Calculated properties

## La4Pt3Au intermetallic (Pm-3m), neutral Au vacancy, 32-atom cell, from the pure elements
DFT-HSE06 results
remark: doubtful: it includes the strain energy of another functional's geometry
formation energy E_f: 1.0 eV

## ordered HfS0.5Se1.5 (P3m1), neutral Se vacancy (site 2 of 3), 24-atom cell, from the pure elements
DFT-PBEsol results
remark: doubtful: it includes the strain energy of another functional's geometry
formation energy E_f: 3.6 eV

## Ca2RhIr3Sn4 intermetallic (P-4m2), neutral Ir vacancy (4-fold site), 30-atom cell, from the pure elements
DFT-r2SCAN results
formation energy E_f: 0.7 eV

## Y4RuNi3 intermetallic (P4/mmm), neutral Ru-on-Ni antisite (site 1 of 2), 32-atom cell, from the pure elements
DFT-PBEsol results
formation energy E_f: 0.1 eV

## Al6PAs5 (C222), neutral As vacancy (site 3 of 3), 48-atom cell, from the pure elements
DFT (LDA) results
remark: doubtful: it includes the strain energy of another functional's geometry
formation energy E_f: 4.1 eV

## NbRhCoGa intermetallic (I-4m2), neutral Nb-on-Rh antisite, 32-atom cell, from the pure elements
DFT-r2SCAN results
formation energy E_f: 2.0 eV

## zinc tin selenide Zn2SnSe4 (P-42m), neutral Se vacancy, 28-atom cell, from the pure elements
WC results
remark: doubtful: it includes the strain energy of another functional's geometry
formation energy E_f: 1.8 eV

## Ge4Bi3InTe10 (Pm), neutral Ge-on-Te antisite (site 10 of 10), 36-atom cell, from the pure elements
DFT-HSE06 results
remark: doubtful: it includes the strain energy of another functional's geometry
formation energy E_f: 1.4 eV

## ordered Mg0.25Cd0.5Zn0.25Se (Pm), neutral H interstitial defect, 32-atom cell, from the pure elements
DFT-r2SCAN results
formation energy E_f: 1.8 eV

## Pd2CuSn intermetallic (P4/mmm), neutral Cu-on-Sn antisite, 32-atom cell, from the pure elements
MACE-MPA-0 (machine-learned potential) results
formation energy E_f: 0.5 eV

## Ag2NaSbBr6 (R3), neutral Ag vacancy (site 2 of 2), 30-atom cell, from the pure elements
PET-OMat-S+D3(BJ) (machine-learned potential) results
formation energy E_f: 0.4 eV

## MgPd14In intermetallic (P4/mmm), neutral Pd vacancy (site 3 of 5), 32-atom cell, from the pure elements
SevenNet-0 (machine-learned potential) results
formation energy E_f: 1.2 eV